Relaxed structures from a DFT study of an Al vacancy near the interface of SiO2 on the polar faces of Al0.25Ga0.75N

They can include metastable forms and reference structures, such as a clean host or a free molecule. Learned potentials proposed many of the starting structures, and made any amorphous part.

A periodic cell (Al39Ga118H12N150O146Si66, charge +3), relaxed in HSE06:
531
Lattice="11.0371 11.4701 0 -11.9201 11.4701 0 0.8757 -0.6175 24.9292" pbc="T T T"
N -2.986 7.171 0.506
N -9.168 8.839 0.464
N 2.311 8.829 0.476
N -3.419 18.653 0.495
N -6.847 11.061 0.614
N 4.624 11.057 0.599
N -2.069 4.158 0.703
N 0.167 6.442 0.73
N -6.057 7.933 0.703
N 5.428 7.929 0.714
N -2.511 15.625 0.698
N 2.856 17.185 0.723
N -0.272 17.914 0.713
N 3.304 5.716 0.756
N -5.676 16.364 0.775
N 5.798 16.363 0.753
N -1.094 1.139 0.948
N 1.042 3.397 0.874
N -0.722 9.556 0.865
N -3.689 10.315 0.874
N 7.789 10.32 0.866
N -10.028 11.889 0.9
N 1.44 11.88 0.884
N -1.55 12.599 0.943
N -4.694 13.375 0.896
N 6.79 13.38 0.872
N 3.692 14.163 0.948
N 0.594 14.86 0.854
N -1.154 21.031 0.854
N -7.781 14.166 0.978
Ga -1.185 7.706 1.239
Ga -7.38 9.3 1.226
Ga 4.101 9.296 1.223
Ga -3.883 16.878 1.244
Ga -1.615 19.182 1.226
Ga -3.45 5.402 1.254
Ga 1.924 7.029 1.28
Ga -4.258 8.506 1.314
Ga 7.225 8.51 1.31
Al -10.415 10.066 1.281
Al 1.056 10.059 1.278
Ga 6.355 11.56 1.329
Ga -8.164 12.319 1.327
Ga 3.304 12.319 1.297
Ga -0.759 16.168 1.337
Ga 1.487 18.503 1.263
Ga -2.459 2.395 1.409
Ga 2.793 3.969 1.444
Ga -0.319 4.697 1.353
Al 5.027 6.173 1.399
Al -1.987 10.852 1.448
Al 9.502 10.857 1.425
Ga -5.12 11.551 1.362
Ga -2.904 13.862 1.414
Ga 2.348 15.443 1.417
Al 4.579 17.642 1.375
Al 0.603 1.659 1.474
Al 0.15 13.123 1.456
Ga -6.008 14.639 1.52
Ga 5.466 14.641 1.491
N -1.198 7.717 3.228
N -7.364 9.229 3.233
N 1.106 9.977 3.214
N -3.88 16.915 3.247
N -1.634 19.189 3.212
N 0.672 21.455 3.208
N 0.64 1.654 3.342
N -0.299 4.692 3.306
N -3.436 5.451 3.252
N 5.011 6.219 3.322
N 1.973 7.009 3.286
N -4.312 8.481 3.269
N 7.165 8.479 3.28
N 4.116 9.22 3.268
N -2.027 10.792 3.326
N 9.463 10.796 3.304
N -5.14 11.557 3.32
N 6.342 11.564 3.285
N -8.183 12.332 3.311
N 3.286 12.33 3.277
N 0.186 13.114 3.324
N -0.747 16.16 3.289
N 4.569 17.69 3.279
N 1.538 18.484 3.257
N 2.813 3.994 3.385
N -2.942 13.874 3.366
N 8.542 13.88 3.36
N -6.012 14.672 3.439
N 5.469 14.679 3.404
N 2.368 15.469 3.356
Ga -1.123 20.968 3.845
Ga -2.079 4.216 3.924
Al 3.255 5.739 3.911
Ga 0.161 6.48 3.884
Ga -2.959 7.222 3.896
Al -6.05 7.986 3.86
Al 5.436 7.983 3.881
Al 2.378 8.754 3.88
Ga -0.696 9.495 3.859
Ga -3.814 10.27 3.912
Ga 7.677 10.289 3.87
Ga -6.9 11.019 3.92
Ga 4.584 11.043 3.884
Ga -9.96 11.799 3.873
Ga 1.513 11.802 3.853
Ga -1.59 12.592 3.927
Ga 9.895 12.596 3.912
Ga 6.768 13.35 3.94
Ga 3.683 14.131 3.928
Ga 0.594 14.906 3.935
Ga -2.52 15.678 3.919
Al -5.586 16.434 3.92
Al 5.881 16.447 3.907
Al 2.826 17.219 3.897
Ga -0.263 17.948 3.861
Ga -3.385 18.68 3.87
Al 1.952 20.227 3.876
Ga 1.037 3.444 3.964
Ga -4.706 13.339 3.971
Ga -7.799 14.127 3.973
N 3.215 5.737 5.832
N -6.055 8.022 5.776
N -0.706 9.503 5.823
N 7.649 10.323 5.833
N -9.973 11.814 5.829
N 1.503 11.81 5.809
N -5.585 16.422 5.833
N 5.889 16.442 5.807
N 2.801 17.223 5.804
N -0.239 17.911 5.846
N -3.367 18.693 5.834
N 1.973 20.204 5.808
N -1.131 20.974 5.803
N 1.002 3.458 5.911
N -2.025 4.224 5.882
N 0.189 6.45 5.88
N -2.937 7.252 5.859
N 5.433 8.009 5.884
N 2.392 8.732 5.852
N -3.852 10.305 5.879
N -6.88 11.01 5.896
N 4.612 11.034 5.852
N -1.593 12.577 5.873
N 9.896 12.584 5.857
N -4.728 13.307 5.916
N 6.748 13.311 5.874
N -7.814 14.13 5.937
N 3.676 14.123 5.871
N 0.557 14.909 5.872
N -2.478 15.685 5.878
Al 4.134 9.313 6.35
Ga 4.983 6.158 6.449
Al 1.917 6.954 6.421
Ga 7.28 8.533 6.407
Al -7.327 9.248 6.436
Ga 1.027 10.064 6.419
Ga -2.049 10.775 6.441
Ga 9.457 10.782 6.415
Al 6.345 11.563 6.448
Ga -2.933 13.865 6.44
Ga 8.533 13.866 6.395
Ga 2.344 15.429 6.434
Al -0.73 16.159 6.439
Al 1.501 18.447 6.406
Ga -1.585 19.2 6.434
Ga 0.632 21.498 6.429
Ga 0.633 1.63 6.454
Ga 2.768 3.954 6.522
Al -0.292 4.702 6.481
Ga -3.403 5.471 6.491
Ga -1.165 7.738 6.488
Ga -4.3 8.501 6.48
Al -5.152 11.551 6.471
Ga -8.219 12.305 6.487
Ga 3.258 12.326 6.462
Ga 0.188 13.093 6.461
Ga -6.019 14.635 6.507
Ga 5.458 14.656 6.466
Ga -3.831 16.925 6.519
Ga 4.576 17.713 6.482
N 4.172 9.27 8.301
N 6.363 11.555 8.336
N 8.518 13.847 8.304
N -0.74 16.124 8.331
N 1.503 18.425 8.317
N 0.67 1.599 8.411
N -0.288 4.686 8.392
N 1.943 6.967 8.384
N 7.203 8.496 8.415
N -7.287 9.223 8.355
N -10.391 10.09 8.4
N 1.081 10.089 8.443
N -2.028 10.75 8.388
N 9.466 10.757 8.362
N -5.158 11.573 8.371
N 3.227 12.354 8.405
N 0.23 13.026 8.412
N -2.941 13.854 8.364
N 5.43 14.689 8.427
N 2.368 15.386 8.37
N -1.631 19.219 8.39
N 2.794 3.958 8.501
N -3.448 5.457 8.451
N 5.018 6.216 8.535
N -1.166 7.765 8.456
Al 5.463 7.99 8.473
N -4.337 8.469 8.452
N -8.25 12.354 8.462
N -6.06 14.693 8.481
N -3.904 16.914 8.496
N 4.628 17.706 8.484
Ga 2.391 8.774 8.597
Ga -2.101 4.143 8.922
Ga -1.596 12.571 8.917
Ga 9.868 12.596 8.861
Al 3.674 14.143 8.922
Ga -0.3 17.915 8.905
Ga 1.955 20.224 8.896
Ga 0.149 6.476 9.049
Ga -3.827 10.269 8.962
Ga 7.691 10.303 9.001
Ga -6.907 11.024 9.001
Ga 4.599 11.1 9.039
Al -9.977 11.831 9.03
Ga -4.696 13.36 9.01
Ga 6.765 13.36 8.997
Al -7.812 14.144 8.964
Ga 0.602 14.849 9.009
Ga -2.502 15.624 9.01
Ga 2.851 17.138 9.009
Ga -1.109 20.984 9.019
Ga 1.002 3.388 9.088
Ga -2.956 7.243 9.084
Al -6.05 7.991 9.132
Ga -0.679 9.539 9.11
Al 1.544 11.83 9.087
Al 5.88 16.411 9.112
Ga -3.38 18.698 9.092
Ga 3.222 5.725 9.204
Al -5.612 16.41 9.162
N 9.847 12.651 10.74
N -2.169 4.027 10.824
N -1.606 12.575 10.82
N -7.844 14.15 10.82
N 3.634 14.213 10.752
N -0.244 17.927 10.834
N 1.939 20.142 10.836
N -3.815 10.26 10.885
N 4.626 11.142 10.905
N 6.81 13.36 10.94
N -2.495 15.56 10.929
N 0.153 6.456 10.968
N 7.81 10.313 10.955
N -6.942 10.994 11.005
N -9.977 11.851 11.011
N 1.562 11.865 11.025
N -4.625 13.338 10.964
N 0.544 14.775 10.963
N 2.791 17.175 10.994
N -3.331 18.679 11.047
N -1.036 21.007 11.014
N 0.886 3.299 11.123
N -2.94 7.237 11.05
N -6.133 8.058 11.128
N -0.647 9.599 11.093
N 5.903 16.397 11.111
Al 1.477 18.402 11.135
N -5.63 16.352 11.163
N 3.119 5.705 11.262
Ga -2.089 10.82 11.401
Ga 9.615 10.907 11.398
Ga -8.155 12.386 11.425
Ga -0.513 4.644 11.489
Ga -3.279 5.408 11.542
N 4.309 8.739 11.549
Ga -5.125 11.546 11.526
Ga 3.417 12.44 11.455
Al 0.11 13.021 11.483
Al -2.857 13.806 11.533
Al 8.532 13.777 11.502
Ga 5.378 14.524 11.537
Ga -0.713 16.125 11.504
Al 0.454 1.463 11.569
N 5.298 8.273 11.644
Al -7.525 9.303 11.644
Ga -10.271 10.016 11.587
Ga 6.337 11.569 11.551
Ga -6.058 14.435 11.593
Ga 2.32 15.346 11.633
Ga 2.693 3.707 11.731
Ga -4.284 8.523 11.672
Ga -3.739 16.849 11.694
Ga -1.459 19.166 11.708
Ga -1.168 7.772 11.774
Ga 4.538 17.669 11.795
Ga 7.745 8.661 11.875
Ga 4.847 5.687 12.118
Al 1.572 6.349 12.114
Ga 0.803 10.449 12.135
O -1.612 5.333 12.929
O -0.157 0.453 12.974
O -0.169 12.042 13.037
O 4.631 13.462 12.986
O -8.814 9.762 13.083
O -6.722 13.479 13.074
O 1.797 9.387 13.236
O -2.397 13.505 13.181
O 8.842 13.519 13.193
H 2.306 15.269 13.158
O -0.524 16.6 13.23
H -1.396 19.336 13.237
H 2.824 3.634 13.261
H -0.98 7.998 13.279
O -4.927 11.372 13.285
O 6.48 11.362 13.31
O -3.972 8.862 13.437
O -3.202 16.734 13.393
O 0.84 5.861 13.582
O 7.563 8.919 13.608
O 4.566 17.506 13.618
O 5.066 6.029 13.835
O -2.397 10.946 13.823
Si -1.553 12.376 13.941
Si 9.684 12.428 14.031
Si -3.983 10.342 14.058
Si -0.639 5.574 14.227
Si -1.802 16.667 14.191
Si 7.331 10.403 14.251
O 8.823 11.097 14.404
O 3.321 7.739 14.612
Si 2.651 9.223 14.637
Si 4.767 13.784 14.582
O 5.999 14.885 14.636
O 2.948 19.254 14.581
Si -8.458 9.341 14.676
O 3.841 10.322 14.708
Si -6.529 13.769 14.671
O -5.361 14.906 14.763
O -7.138 10.213 14.899
Si 3.727 17.873 14.947
O -0.685 4.204 15.044
Si 4.154 6.438 15.131
O 3.333 14.324 15.079
O -1.208 6.727 15.189
O -7.968 14.268 15.189
O -1.757 15.382 15.162
O 2.537 16.8 15.231
O -1.73 17.96 15.184
O -0.643 1.584 15.324
O 3.065 5.26 15.388
O -1.091 12.862 15.395
O 5.084 12.514 15.511
O -3.59 5.62 15.566
O 6.413 10.249 15.578
O -4.59 10.38 15.56
O -6.127 12.527 15.599
O 0.75 14.753 15.611
O 1.444 3.082 15.806
O -9.564 9.554 15.821
Si 4.942 10.922 15.762
Si 2.265 15.3 15.786
O 1.74 9.344 15.944
Si -6.085 10.945 15.884
Si 6.775 15.603 15.875
O -4.086 17.07 15.901
Si -0.154 2.991 15.956
Si 2.907 3.742 15.951
Si -0.789 14.383 15.953
Si -4.715 15.573 16.097
Si -2.482 6.689 16.186
O -6.4 6.593 16.311
Si -2.885 18.124 16.288
O 8.696 8.24 16.437
O 5.047 6.684 16.481
O -2.881 8.247 16.484
O 7.887 14.598 16.463
O -0.955 21.118 16.579
O -0.655 9.667 16.728
O -3.743 14.492 16.794
O 5.627 15.78 16.998
O -5.963 15.802 17.107
Si 9.506 9.393 17.245
Si 0.547 20.883 17.163
Si 0.845 9.34 17.278
O 4.418 10.607 17.253
Si -2.111 9.377 17.382
O -6.587 10.618 17.372
O 8.592 10.718 17.41
O 2.534 15.291 17.354
O -0.778 3.083 17.454
O 3.188 3.772 17.507
O -1.235 14.452 17.515
O -2.01 6.114 17.618
Si 5.192 17.215 17.611
Si 5.643 5.786 17.746
O -2.98 10.718 17.659
O -2.375 17.663 17.749
Si -2.357 2.967 17.882
O 0.672 19.438 17.922
O 0.932 7.896 18.034
Si -2.769 14.412 18.093
O -10.078 10.577 18.231
O 1.357 10.503 18.297
O -4.508 6.266 18.407
O 7.007 6.254 18.521
O 8.357 13.031 18.573
Si 7.944 11.482 18.703
Si 2.694 16.077 18.735
O 4.018 17.018 18.687
Si -3.013 5.726 18.834
Si 4.786 11.01 18.784
O 6.363 11.31 18.797
O -2.049 20.428 18.764
O -2.878 4.11 18.916
Si 3.206 4.623 18.86
O 4.49 5.617 18.858
O -1.732 8.868 18.873
Si -6.573 11.093 18.923
O -2.965 13.039 18.895
Si -3.396 17.238 18.935
O 1.883 5.542 18.975
Si -3.482 11.521 19.001
O 1.423 17.049 18.973
O -7.473 12.433 19.108
O 4.016 12.396 19.13
O -3.202 15.631 19.079
O -5.058 11.519 19.205
Si 1.371 7.03 19.346
Si 0.983 18.574 19.285
O -7.063 9.825 19.819
O 4.392 9.759 19.759
Si -10.291 11.108 19.766
Si 1.178 11.069 19.817
O 2.882 14.886 19.793
O 3.342 3.456 19.947
O 2.079 1.171 20.016
O 2.604 7.802 20.039
O 1.612 12.614 20.007
O 2.241 19.286 20.001
Si 9.875 9.896 20.091
O 8.557 10.82 20.055
O 11.115 10.923 20.145
Si -8.369 13.336 20.131
Si 3.087 13.317 20.097
O -2.525 6.393 20.212
Si -1.601 9.793 20.21
O -0.354 10.811 20.225
O -2.883 10.756 20.299
O -2.947 17.964 20.291
O -0.298 18.461 20.295
O 0.12 6.805 20.363
Si -8.224 9.14 20.724
Si 3.25 9.114 20.723
O -9.428 10.219 20.801
O 2.097 10.239 20.852
Si -1.311 7.056 21.058
Si -1.71 18.667 21.055
O -1.491 8.645 21.318
O -1.971 20.258 21.253
O -7.587 13.334 21.538
O 3.848 13.365 21.52
O -6.096 11.229 22.117
O 5.367 11.239 22.076
O -7.841 8.707 22.249
O 3.649 8.676 22.246
O -1.429 6.418 22.566
Si -6.659 12.629 22.625
Si 4.787 12.636 22.589
O -1.791 18.006 22.569
O -5.326 8.639 23.18
O 6.14 8.642 23.194
O 4.926 15.703 23.217
O 5.374 4.218 23.251
O 0.005 4.286 23.307
O 1.589 7.294 23.268
O -0.446 15.773 23.297
O 1.141 18.787 23.261
O -1.26 1.919 23.404
O -2.696 4.094 23.41
O 2.773 4.685 23.389
O -4.092 6.252 23.419
O 7.409 6.266 23.413
O -5.48 13.425 23.406
O -1.706 13.396 23.397
O 5.964 13.427 23.379
O -3.129 15.594 23.412
O 2.322 16.17 23.353
O 1.572 0.883 23.538
Ga -5.444 10.374 23.548
Ga 6.023 10.386 23.512
O 1.109 12.329 23.525
O 4.677 6.622 23.579
O -2.745 8.322 23.603
O 8.72 8.343 23.587
Si 2.725 8.368 23.562
O -1.134 10.336 23.65
O -3.702 10.907 23.62
O 7.766 10.915 23.603
O 4.22 18.105 23.562
Si 2.278 19.857 23.564
Ga 1.212 5.56 23.697
Si -2.538 6.735 23.696
O 2.014 9.839 23.72
O -9.465 9.863 23.723
O 10.346 10.351 23.666
O 3.695 12.089 23.741
Ga -4.889 15.196 23.74
Ga 6.574 15.195 23.722
Ga 0.765 17.048 23.68
Si -2.953 18.231 23.678
Si -1.262 3.463 23.812
O -7.765 12.106 23.772
Si -1.701 14.939 23.807
Si 3.768 16.559 23.847
Ga -0.176 0.597 23.89
Si 4.22 5.081 23.877
Si -5.335 7.239 23.855
Si 6.158 7.238 23.859
Ga -0.641 12.056 23.884
Si -2.605 9.846 24.033
Si 8.87 9.862 24.023
Si -9.184 11.415 24.069
Si 2.279 11.397 24.051
H 1.948 2.76 24.78
H 0.097 9.041 24.775
H -3.861 12.728 24.801
H 7.638 12.738 24.777
H 1.496 14.223 24.76
H -0.325 20.512 24.764
H -6.806 13.587 24.895
H 4.672 13.585 24.864
